amorphous HfO₂ surface bearing 6.7 OH groups per nm², full inhibitor layer of 3-hexyne (bound by hexyne + H* → C6H11*), 1.19 nm² slab cell, inhibitor loading 2.5 molecules/nm² by r2SCAN+rVV10 (remark: one patch of a glass that a learned potential made; this layer may not form) => mean length of the C-O bonds to the surface 1.35 Å, mean Bader charge of a molecule's largest adsorbed fragment 0.60 e, change in the cell's dipole moment from the uninhibited surface (positive if its positive end points outward) 0.13 e Å